Computed values

| Formula | Space group | System | Method | Remark | Result |
|---|---|---|---|---|---|
| Ga<sub>2</sub>Al<sub>3</sub>P<sub>3</sub>Sb<sub>2</sub> | Imm2 | - | WC | - | theoretical smallest direct gap 0.846 eV |
| CaZnGe | P6<sub>3</sub>/mmc | (11-20) slab, 6.4-Å-thick slab | HSE12 | - | theoretical band gap 0.00 eV |
| ZrCu<sub>7</sub>Al<sub>5</sub> | Cm | Cd replacing Al (next to 5 Al, 8 Cu and 1 Zr), 1-in-10 replacement | r²SCAN+rVV10 | - | density of states within about 0.4 eV of the Fermi level 0.288 states/eV per atom |
| WCrB | Pnma | - | PBEsol | - | theoretical band gap 0.00 eV |
| MnSe | I-4m2 | Al replacing Mn, 1-in-16 replacement | r²SCAN+rVV10 | - | substitution energy 1.09 eV |
| V2CGe | P63/mmc | (11-20) surface, 5.9 Å film | r²SCAN+D3(BJ)-ATM | - | density of states within about 0.2 eV of the Fermi level 0.713 states/eV per atom |
| Sr<sub>3</sub>MgIn<sub>2</sub> | P4/mmm | - | vdW-DF-cx | doubtful | density of states within about 0.2 eV of the Fermi level 0.702 states/eV per atom |
| Ga<sub>6</sub>As<sub>4</sub>PSb | P1 | - | PBEsol | - | volume 23.4 Å³ per atom |
| ZrNbGa | P4/nmm | (100) slab, 9.6-Å-thick slab | r²SCAN | - | mean distance to the nearest neighbour 2.743 Å; distance between the film's outermost nuclei 7.676 Å; shortest distance between two atoms 2.692 Å |
| Mg4NbPd5 | P4/mmm | - | PBEsol | - | formation energy -0.61 eV per atom |
| UNi<sub>2</sub>P<sub>2</sub> | I4/mmm | neutral Ni-site vacancy, 25-atom supercell, referenced to the pure elements | PET-OMat-S (machine-learned potential) | - | formation energy 0.81 eV |
| Ca<sub>3</sub>Hg<sub>2</sub>As<sub>2</sub>P<sub>2</sub> | Cm | - | r²SCAN | - | mean distance from As to its 6 nearest neighbours 2.887 Å; mean distance from P to its 6 nearest neighbours 2.848 Å |